Formula & Space group & Case & Method & Remark & Result \\
\hline
Hf7ZrO16 & P-1 & Nb on Hf's site, site 2i at 0.33 0.09 0.97 & HSE & - & transition level above valence band (+1/0) 3.52 eV; transition level below conduction band (+1/0) 2.07 eV; transition level above valence band (0/-1) 4.26 eV; transition level below conduction band (0/-1) 1.32 eV \\
zinc-blende GaAs & - & complex of substitutional B on the Ga site and a Ga antisite on the As site & r²SCAN & B_Ga–Ga_As(-2) can rearrange into a lower defect; B_Ga–Ga_As can rearrange into a lower defect & transition level above valence band (-1/-2) 0.58 eV \\
Ag2In2Te3S & C2 & Ag monovacancy & r²SCAN+rVV10 with HSE06 band edges & - & transition level above valence band (0/-1) 0.04 eV; transition level below conduction band (0/-1) 1.02 eV \\
stetindite (CeSiO4) & - & substitutional N on the O site & r²SCAN with HSE06 band edges & - & transition level above valence band (+1/0) 1.44 eV; transition level below conduction band (+1/0) 1.74 eV; transition level above valence band (0/-1) 2.00 eV; transition level below conduction band (0/-1) 1.18 eV \\
hexagonal La2O3 & - & complex of substitutional Si on the La site and interstitial O & HSE & the host may rearrange around Si_La–O_i(-3) & transition level above valence band (-1/-3) 4.89 eV; transition level below conduction band (-1/-3) 0.42 eV \\
InGa3N4 & Cm & substitutional O on the N site, 2a (0.43, 0, 0.74) & HSE & - & transition level above valence band (+1/0) 2.16 eV; transition level below conduction band (+1/0) 0.02 eV \\
MgHgSn2P4 & I-4 & substitutional Li on the Hg site & HSE & - & transition level above valence band (0/-1) 0.03 eV; transition level below conduction band (0/-1) 1.32 eV \\
BaYCuTe3 & Cmcm & substitutional Mg on the Cu site & HSE & - & transition level above valence band (+1/0) 1.13 eV; transition level below conduction band (+1/0) 0.03 eV \\
In2(CN2)3 & R-3c & substitutional Cr on the In site & r²SCAN with HSE06 band edges & further charges may be stable & transition level above valence band (+1/0) 0.61 eV; transition level below conduction band (+1/0) 2.75 eV \\
MgO & Fm-3m & In on Mg's site & DD-RSH-CAM & further charges may be stable & transition level above valence band (+1/-1) 7.38 eV; transition level below conduction band (+1/-1) 1.18 eV \\
RbLaW2O8 & C2/m & substitutional F on the O site, on the 4i (0.08, 0, 0.91) site & HSE & further charges may be stable & transition level above valence band (+1/-1) 4.19 eV; transition level below conduction band (+1/-1) 1.01 eV \\
La3AlO6 & Cmc2_1 & O monovacancy, crystallographic site 8b, atomic coordinates (0.16, 0.01, 0.27) & r²SCAN with HSE06 band edges & - & transition level above valence band (+2/+1) 3.43 eV; transition level below conduction band (+2/+1) 2.37 eV; transition level above valence band (+1/0) 4.64 eV; transition level below conduction band (+1/0) 1.16 eV; transition level above valence band (0/-1) 5.28 eV; transition level below conduction band (0/-1) 0.52 eV \\
Sr2NbN3 & C2/c & N monovacancy, 8f site, fractional coordinates 0.17, 0.34, 0.37 & DD-RSH-CAM & further charges may be stable & transition level above valence band (0/-1) 3.39 eV; transition level below conduction band (0/-1) 0.49 eV \\
Ba3SrO4 & Cmmm & substitutional La on the Ba site, 4f site at (0.25, 0.25, 0.5) & r²SCAN with HSE06 band edges & further charges may be stable; Its formation energy is below zero at every Fermi level, so either the crystal takes up this defect in bulk, or a competing phase that would limit it isn't listed & transition level above valence band (+1/0) 3.40 eV; transition level below conduction band (+1/0) 0.00 eV \\
sulvanite Cu3VS4 & P-43m & Cu vacancy & r²SCAN with HSE06 band edges & - & transition level above valence band (0/-1) 0.11 eV; transition level below conduction band (0/-1) 1.93 eV \\
Sr2GaSbO6 & I4/m & Ga vacancy & r²SCAN with HSE06 band edges & - & transition level above valence band (+3/+1) 0.69 eV; transition level below conduction band (+3/+1) 2.54 eV; transition level above valence band (+1/0) 1.10 eV; transition level below conduction band (+1/0) 2.14 eV; transition level above valence band (-2/-3) 1.53 eV; transition level below conduction band (-2/-3) 1.70 eV \\